Calculated properties

gas-phase dissociative electron attachment e⁻ + PhEt → Ph⁻ + C2H5, parent molecule: ethylbenzene / r2SCAN-D4//ωB97X-D3(BJ) (remark: not checked against measurements) / 0 K thermochemical limit for the reaction: 3.07 eV
the reaction Al(N(CH3)2)2* + CuI* → Al(N(CH3)2)2I* + Cu* on Al-terminated θ-CuAl2(001) / rev-vdW-DF2 / breaking Cu-I bond distance at the TS: 3.01 Å / forming Al-I bond distance at the TS: 2.76 Å / transition-state imaginary-mode wavenumber with immobile slab atoms, sign dropped: 22 cm⁻¹ / ZPE difference between transition state and initial state: 0.02 eV
the reaction CHCHCCHO* + O* → CHCHCCO* + OH* on Ru(10-15) / harmonic transition-state theory on optB88-vdW//rev-vdW-DF2 (remark: the same calculation in rev-vdW-DF2 missed its lab check on barriers) / log10 of the forward rate coefficient in s⁻¹ per surface site at 200 °C, for unit coverages of the reactants: -6.0 / log10 of the forward rate coefficient in s⁻¹ per surface site at 300 °C, for unit coverages of the reactants: -2.6 / log10 of the forward rate coefficient in s⁻¹ per surface site at 400 °C, for unit coverages of the reactants: -0.2 / log10 k_b (s⁻¹ per site, unit coverages) at 300 °C: 0.0
Ti (space group P63/mmc), coherent twin boundary on (10-12) / r2SCAN (remark: rough) / excess volume per unit fault area, ΔV/A: -0.06 Å
silicon (Si), interstitial F adjacent to interstitial C (F_i–C_i), charge 0, spin 1/2, about Cs symmetry, nucleus: Si with 4 Si at 2.30 to 2.37 Å, 3.4 Å from the atom with the most spin, mean of 2 alike / HSE06 (remark: sensitive to the k-mesh) / spin density integrated over the atom's Voronoi cell: 0.045 electrons / integrated s spin density inside the atomic PAW sphere: 0.005 electrons / p-orbital spin population in the atom's PAW sphere: 0.019 electrons / d-projected spin magnetization within the atom's PAW sphere: 0.001 electrons
Ruddlesden-Popper Sr2TiO4, (001) film at -1% biaxial strain, space group I4/mmm / PBEsol (remark: not checked against measurements) / lowest optical phonon frequency ω(Γ) for the 28-atom cell with no LO-TO correction: 72 cm⁻¹ / highest Γ-point optical phonon frequency (28-atom cell, without LO-TO splitting): 846 cm⁻¹
gaseous Ir(MeCp)2, name: bis(methylcyclopentadienyl)iridium / binary-encounter-Bethe (BEB) theory on Hartree-Fock orbitals with an ωB97M-V threshold (remark: not checked against measurements; Hartree-Fock's electronic state may differ from DFT's) / total electron impact ionisation cross-section at 50 eV: 32.5 Å² / total electron impact ionisation cross-section at 70 eV: 34.1 Å² / total electron impact ionisation cross-section at 100 eV: 33.0 Å² / total electron impact ionisation cross-section at 200 eV: 26.1 Å² / total electron impact ionisation cross-section at 500 eV: 15.3 Å² / total electron impact ionisation cross-section at 1000 eV: 9.28 Å²
Al(Me-amd)I2(ads) → AlI2(ads) + Me-amd(ads) on IrAl(110) (Al/Ir-terminated), Me-amd: N,N'-dimethylacetamidinate / harmonic transition-state theory on optB88-vdW//rev-vdW-DF2 (remark: the same calculation in rev-vdW-DF2 missed its lab check on barriers; an adsorbate has partly split) / log10(k_1/s⁻¹), forward step, T = 200 °C: 9.7 / log10(k_1/s⁻¹), forward step, T = 300 °C: 10.5 / log10(k_1/s⁻¹), forward step, T = 400 °C: 10.9
amorphous In-Ga-Zn-O (In:Ga:Zn = 1:3:2), O atom (bonded to 3 Ga and 1 Zn; to 2 Ga and 1 Zn without the defect; 1.85 Å from the defect) at an O vacancy (charge +2; the missing O was bonded to 3 Ga; nearest metals Ga at 1.9 Å, Ga at 1.9 Å, Ga at 2.4 Å, Zn at 2.7 Å and Zn at 3.1 Å) / r2SCAN (remark: such values missed their lab check; a learned potential made the glass) / electric quadrupole coupling constant C_Q of the O-17 nucleus: -3.12 MHz / η (EFG): 0.59
Mo_4 on clean monoclinic HfO2(-111), lowest-energy structure found, unreacted with the surface / rev-vdW-DF2 (remark: the same calculation in r2SCAN+rVV10 missed its lab check; rests on an intact structure that is metastable against reacting with the surface) / energy gain per atom on clustering of isolated adatoms (positive if clustering is favorable): 2.82 eV / binding energy of one atom to the rest of the adsorbed cluster, relative to an isolated adatom (positive if bound): 3.73 eV
polar orthorhombic (Pca21) ZrO2 with Gd on 12.5% of the cation sites, Si on 6.25% of the cation sites and compensating vacancies on 3.12% of the O sites, stress-free, one quasi-random Zr26Gd4Si2O62 cell / r2SCAN+rVV10 (remark: the polar phase is strongly distorted) / effective coordination number around O: 3.0 / d_mean(O), bond length: 2.086 Å
gaseous PbH3⁺, singlet, cation of: lead trihydride / ωB97X-D3(BJ) / vibrational zero-point energy: 0.493 eV
amorphous InGaZnO4 (cooled at 3 K/ps), O atom (bonded to 1 In and 3 Zn; 3.36 Å from the defect) at an O vacancy (charge 0; the missing O was bonded to 1 Ga and 3 Zn; nearest metals Ga at 1.6 Å, Zn at 1.8 Å, Zn at 1.8 Å, Zn at 3.1 Å and Ga at 3.4 Å) / r2SCAN (remark: such values missed their lab check; a learned potential made the glass) / electric quadrupole coupling constant C_Q of the O-17 nucleus: 3.06 MHz / η (EFG): 0.33
gas-phase electron-impact dissociative ionization e + CdBr2 → CdBr⁺ + Br + 2e / CCSD(T)//ωB97X-D3(BJ) (remark: not checked against measurements) / 0 K thermochemical limit for the reaction: 11.84 eV
gaseous N,N'-diisopropyl-N'',N''-dimethylguanidine (Hguan), C atom (bonded to 3 N), free gas-phase molecule / r2SCAN+rVV10 / minimum C–N bond length: 1.28 Å / longest C–N bond length: 1.40 Å
Te impurity at the Σ5 (310)[001] symmetric tilt grain boundary in face-centered cubic Cu, areal solute density 1/0.81 nm⁻² / r2SCAN (remark: only its sign was checked against measurements) / change in Griffith work of interfacial separation per solute atom (Rice-Wang, negative if embrittling), solute kept at the site where cleavage finds it: -1.74 eV / change in ideal work of separation per area, solute remaining where cleavage leaves it: -0.34 J m⁻²
clean (110) surface of RuAl, O atom (bonded to C, and to Ru of the surface; O-C 1.24 Å, O-surface Ru 2.17 Å; one of 3 alike) of intact adsorbed W(CO)6, at a coverage of 1.00/nm² / RPBE ΔSCF on r2SCAN+rVV10 geometries (remark: its lab check passed, but had no case like this; at best metastable, as a reacted form is lower) / O 1s core-level binding energy (CLBE, Fermi-level reference, aligned to one measured peak): 530.93 eV
Cl-covered Pt(111) (0.9 Cl atoms per nm² on the terrace), etch step *Pt + *Cl → PtCl(g) (the Pt is an adatom, and takes Cl from the terrace), A = 1.07 nm² per surface cell / r2SCAN+rVV10 (remark: not checked against measurements; its electronic state is in doubt) / energy of reaction to the adsorbed products, desorption energy not included: -0.36 eV / reaction energy to the adsorbed product in its most stable configuration found: -0.50 eV
bare Ru(0001) versus amorphous Si3N4 with surface densities of 4.3 nm⁻² NH2 and 4.3 nm⁻² NH, initial uptake of tricarbonyl(2,3-dimethylbutadiene)ruthenium after the inhibitor aniline (100 Pa; a full layer wherever it stays), precursor partial pressure 10 Pa / transition-state theory on rev-vdW-DF2//r2SCAN+rVV10 (no better than guessing on published processes) (remark: this method missed its lab check on sticking probabilities; first steps on ideal surfaces, not a film's selectivity; one patch of a glass that a learned potential made; the slab has a lower form; this approach missed its lab check on selectivity; uptake on Ru(0001) may be too high) / lg of the substrate-to-substrate uptake rate ratio, Ru(0001) divided by Si3N4, T = 150 °C: 17.5 / lg of the substrate-to-substrate uptake rate ratio, Ru(0001) divided by Si3N4, T = 250 °C: 15.0 / lg of the substrate-to-substrate uptake rate ratio, Ru(0001) divided by Si3N4, T = 350 °C: 13.3
gaseous WOF2, name: difluorooxotungsten / binary-encounter-Bethe (BEB) theory on Hartree-Fock orbitals with an ωB97M-V threshold (remark: not checked against measurements; Hartree-Fock's electronic state may differ from DFT's) / k_iz (Maxwellian, T_e = 2 eV): 1.6e-16 m³/s / k_iz (Maxwellian, T_e = 3 eV): 1.2e-15 m³/s / k_iz (Maxwellian, T_e = 5 eV): 7.2e-15 m³/s / k_iz (Maxwellian, T_e = 10 eV): 4e-14 m³/s
amorphous In-Ga-Zn-O (In:Ga:Zn = 2:3:1), In atom (neighbours O at 2.09, 2.12, 2.18, 2.19 and 2.26 Å; nearest metal Ga at 3.09 Å; 4.0 Å from the defect) at an O vacancy (charge +1; the missing O was bonded to 1 In, 2 Ga and 1 Zn; nearest metals Ga at 1.8 Å, Ga at 2.3 Å, In at 2.3 Å, Zn at 2.8 Å and Ga at 3.4 Å) / LAK on r2SCAN geometries (remark: not checked against measurements; a learned potential made the glass; the isotropic part lacks core polarization; this form is never the stable one in HSE06) / A_iso(¹¹⁵In): 36.5 MHz / smallest-magnitude principal value of the ¹¹⁵In hyperfine tensor: 36.1 MHz / middle eigenvalue of the In-115 hyperfine matrix (ordered by magnitude): 36.4 MHz / principal value of A(¹¹⁵In) with the largest magnitude: 37.1 MHz
amorphous Ga-Zn-O with Ga:Zn = 2:1, Zn atom (neighbours O at 1.91, 1.93, 1.94 and 2.03 Å; nearest metal Zn at 2.91 Å; 4.03 Å from the defect) at interstitial H (charge 0; as H on metal; nearest metals Zn at 1.7 Å, Zn at 1.8 Å, Zn at 2.1 Å, Ga at 3.3 Å and Ga at 3.5 Å) / LAK on r2SCAN geometries (remark: a learned potential made the glass; the isotropic part lacks core polarization; this form is never the stable one in HSE06) / contact hyperfine coupling to the Zn-67 nucleus: -10.9 MHz / principal ⁶⁷Zn hyperfine coupling constant of smallest magnitude: -8.8 MHz / intermediate-magnitude ⁶⁷Zn A-tensor principal component: -10.7 MHz / principal ⁶⁷Zn hyperfine coupling constant of largest magnitude: -13.1 MHz
TaB (space group Cmcm), (001) top surface, current along [100], single crystal with fully diffuse surfaces / r2SCAN + a Boltzmann size-effect model (remark: not checked against measurements; its bulk resistivity comes from a calculation that missed its lab check) / resistivity of a 5 nm wide square wire at 295 K: 59.9 micro-ohm cm / resistivity of a 10 nm wide square wire at 295 K: 35.6 micro-ohm cm / resistivity of a 20 nm wide square wire at 295 K: 23.3 micro-ohm cm
amorphous SiO2 film surface with an areal OH density of 4.1/nm², reaction [C4H10O3P]* + Mo(cht)(CO)3 → [C4H10O3P]Mo(cht)(CO)2* + CO (Mo(cht)(CO)3 = tricarbonyl(cycloheptatriene)molybdenum) at a full inhibitor layer of butylphosphonic acid (bound by BuPO3H2 + OH* → PC4H10O3* + H2O; 3.4 per nm²), less one molecule per cell,, slab cell with a surface area of 1.45 nm² / rev-vdW-DF2//r2SCAN+rVV10 (remark: not checked against measurements; one patch of a glass that a learned potential made; the slab has a lower form) / reaction energy before product desorption, relative to the separated reactants: 0.47 eV